Task: estimate the r2SCAN+rVV10 result for a-ZrO2-HfO2 (molar ratio 89:11) (remark: a learned potential made the glass; this method failed its lab check; its conductivities tend to be low).
Answer: thermal conductivity at 100 K from Allen-Feldman theory 0.492 W/m·K, thermal conductivity at 150 K from Allen-Feldman theory 0.704 W/m·K, thermal conductivity at 200 K from Allen-Feldman theory 0.856 W/m·K, thermal conductivity at 250 K from Allen-Feldman theory 0.961 W/m·K, thermal conductivity at 400 K from Allen-Feldman theory 1.12 W/m·K and thermal conductivity at 500 K from Allen-Feldman theory 1.17 W/m·K

Q: What does r2SCAN+rVV10 give for a-SiO0.69N0.88 (remark: a learned potential made the glass; this method failed its lab check; its conductivities tend to be low)?
A: The thermal conductivity at 100 K from Allen-Feldman theory is 0.473 W/m·K, the thermal conductivity at 150 K from Allen-Feldman theory is 0.748 W/m·K, the thermal conductivity at 200 K from Allen-Feldman theory is 0.957 W/m·K, the thermal conductivity at 250 K from Allen-Feldman theory is 1.11 W/m·K, the thermal conductivity at 400 K from Allen-Feldman theory is 1.40 W/m·K and the thermal conductivity at 500 K from Allen-Feldman theory is 1.50 W/m·K.

Task: estimate the r2SCAN+rVV10 result for a-(ZnO)0.636(In2O3)0.136(SiO2)0.227 (remark: a learned potential made the glass; this method failed its lab check; its conductivities tend to be low).
Answer: thermal conductivity at 600 K from Allen-Feldman theory 0.766 W/m·K

Task: estimate the r2SCAN+rVV10 result for a-B55C28H17 (ρ = 2.052 g/cm³) (remark: a learned potential made the glass; this method failed its lab check; its conductivities tend to be low).
Answer: thermal conductivity at 100 K from Allen-Feldman theory 0.411 W/m·K, thermal conductivity at 150 K from Allen-Feldman theory 0.697 W/m·K, thermal conductivity at 200 K from Allen-Feldman theory 0.950 W/m·K, thermal conductivity at 250 K from Allen-Feldman theory 1.16 W/m·K, thermal conductivity at 400 K from Allen-Feldman theory 1.54 W/m·K and thermal conductivity at 500 K from Allen-Feldman theory 1.68 W/m·K

Q: What does r2SCAN+rVV10 give for amorphous Al51Si49 oxynitride with 37% N (remark: a learned potential made the glass; this method failed its lab check; its conductivities tend to be low)?
A: The thermal conductivity at 600 K from Allen-Feldman theory is 1.55 W/m·K.

Q: What does r2SCAN+rVV10 give for a-(Ta2O5)0.55(GeO2)0.078(TeO2)0.372 (remark: a learned potential made the glass; this method failed its lab check; its conductivities tend to be low)?
A: The thermal conductivity at 600 K from Allen-Feldman theory is 0.719 W/m·K.

Q: What does r2SCAN+rVV10 give for a-(ZrO2)0.523(TiO2)0.314(Ta2O5)0.122(Lu2O3)0.041 (remark: a learned potential made the glass; this method failed its lab check; its conductivities tend to be low)?
A: The thermal conductivity at 600 K from Allen-Feldman theory is 1.13 W/m·K.

Task: estimate the r2SCAN+rVV10 result for a-(TiO2)0.72(SiO2)0.28 (remark: a learned potential made the glass; this method failed its lab check; its conductivities tend to be low).
Answer: thermal conductivity at 100 K from Allen-Feldman theory 0.477 W/m·K, thermal conductivity at 150 K from Allen-Feldman theory 0.686 W/m·K, thermal conductivity at 200 K from Allen-Feldman theory 0.839 W/m·K, thermal conductivity at 250 K from Allen-Feldman theory 0.951 W/m·K, thermal conductivity at 400 K from Allen-Feldman theory 1.14 W/m·K and thermal conductivity at 500 K from Allen-Feldman theory 1.21 W/m·K

Task: estimate the r2SCAN+rVV10 result for amorphous Ge18Sn13Sb6Se63 (remark: a learned potential made the glass; this method failed its lab check; its conductivities tend to be low).
Answer: thermal conductivity at 100 K from Allen-Feldman theory 0.141 W/m·K, thermal conductivity at 150 K from Allen-Feldman theory 0.150 W/m·K, thermal conductivity at 200 K from Allen-Feldman theory 0.154 W/m·K, thermal conductivity at 250 K from Allen-Feldman theory 0.156 W/m·K, thermal conductivity at 400 K from Allen-Feldman theory 0.158 W/m·K and thermal conductivity at 500 K from Allen-Feldman theory 0.158 W/m·K

Q: What does r2SCAN+rVV10 give for amorphous Si68Ca26Mg6 oxide (remark: a learned potential made the glass; this method failed its lab check; its conductivities tend to be low)?
A: The thermal conductivity at 100 K from Allen-Feldman theory is 0.456 W/m·K, the thermal conductivity at 150 K from Allen-Feldman theory is 0.620 W/m·K, the thermal conductivity at 200 K from Allen-Feldman theory is 0.730 W/m·K, the thermal conductivity at 250 K from Allen-Feldman theory is 0.806 W/m·K, the thermal conductivity at 400 K from Allen-Feldman theory is 0.939 W/m·K and the thermal conductivity at 500 K from Allen-Feldman theory is 0.987 W/m·K.

Q: What does r2SCAN+rVV10 give for a-(ZnO)0.675(Ga2O3)0.325 (remark: a learned potential made the glass; this method failed its lab check; its conductivities tend to be low)?
A: The thermal conductivity at 600 K from Allen-Feldman theory is 0.894 W/m·K.

Q: What does r2SCAN+rVV10 give for amorphous In15S85 (remark: a learned potential made the glass; this method failed its lab check; its conductivities tend to be low)?
A: The thermal conductivity at 600 K from Allen-Feldman theory is 0.181 W/m·K.